Crystal, Symmetry, Method, Remark, Result
Sc2MoAs2S2, "R3m, no. 160", r²SCAN, -, ΔHf -1.33 eV/atom
ScFeRh2, "P4/mmm, no. 123", r²SCAN, -, compression modulus 177 GPa
KNaCa2W2Re2O16, "P2, no. 3", r²SCAN, -, ΔHf -2.43 eV/atom
Hf4CN3, "P63mc, no. 186", r²SCAN, -, modulus of elasticity in shear 187 GPa; Young's modulus of elasticity 455 GPa
K3NaO, Cmcm, r²SCAN, -, total magnetic moment per atom 0.00 μB per atom
Sr2HfGeO6, "I4/m, no. 87", HSE06, -, theoretical Eg (direct) 6.45 eV
La2MgC4, "P4/mbm, no. 127", r²SCAN, -, total magnetic moment per atom 0.00 μB per atom
LaSbSiO6, P21/m, HSE06, -, theoretical Eg (direct) 4.40 eV; theoretical Eg (with SOC) 4.36 eV; crystal density 4.86 g cm⁻³; decomposition energy ΔEd (compound minus competing phases) 93 meV/atom
Ni2TaBO6, "Pnma, no. 62", r²SCAN+U, -, theoretical Eg (direct) 3.81 eV
CsGa11Sb12, C2, r²SCAN+rVV10, -, total magnetic moment per atom 0.00 μB per atom
KPrS2, "R-3m, no. 166", r²SCAN+rVV10, 4f levels left out, theoretical EP at the smallest direct gap 1.79 eV
BiCd2BF4, "I-42d, no. 122", HSE06, -, theoretical band gap 1.60 eV